DFT results

1. Y2CBr2 (R-3m): r2SCAN with independent particles and rev-vdW-DF2's gap ion-clamped dielectric constant within the independent-particle approximation (IPA) 8.10, spread in the absorption edge across light polarizations 0.25 eV
2. orthorhombic mercury cadmium tin fluoride Hg2CdSnF6 (Pnnm, No. 58): r2SCAN with independent particles and HSE06's gap ion-clamped dielectric constant within the independent-particle approximation (IPA) 3.59, Abbe number Vd 12.7, spread in the absorption edge across light polarizations 0.13 eV, α at λ = 589 nm 0.00 per μm
3. cubic thallium niobium telluride Tl3NbTe4 (I-43m, No. 217), gap: HSE06, wavelength: 589, thickness: 500: r2SCAN+rVV10 with independent particles and HSE06's gap ion-clamped dielectric constant within the independent-particle approximation (IPA) 10.28
4. orthorhombic CaTiO3 (Pnma): r2SCAN with independent particles and HSE06's gap ion-clamped dielectric constant within the independent-particle approximation (IPA) 4.98, Abbe number Vd 18.9, spread in the absorption edge across light polarizations 0.01 eV, α at λ = 589 nm 0.00 per μm [observed: electronic permittivity 6.3 (perovskite)]
5. monoclinic Ag5Hg4P8Cl5 (C2/m, No. 12): r2SCAN+rVV10 with independent particles and HSE06's gap ion-clamped dielectric constant within the independent-particle approximation (IPA) 7.28, spread in the absorption edge across light polarizations 0.30 eV, theoretical maximum solar cell efficiency for a film 500 nm thick 9.7 %, α at λ = 589 nm 0.00 per μm
6. trigonal BaAlGeF (P3m1, No. 156): r2SCAN+rVV10 with independent particles and HSE06's gap ion-clamped dielectric constant within the independent-particle approximation (IPA) 9.67, spread in the absorption edge across light polarizations 0.04 eV, theoretical maximum solar cell efficiency for a film 30 nm thick 7.0 %, α at λ = 589 nm 7.56 per μm
7. orthorhombic calcium tin hydride Ca3SnH2 (Cmcm, No. 63): r2SCAN with independent particles and r2SCAN's gap ion-clamped dielectric constant within the independent-particle approximation (IPA) 12.08, spread in the absorption edge across light polarizations 0.12 eV
8. rhombohedral sodium indium zirconium bromide NaInZrBr6 (R3, No. 146), gap: HSE06, wavelength: 589, thickness: 500: r2SCAN with independent particles and HSE06's gap ion-clamped dielectric constant within the independent-particle approximation (IPA) 4.42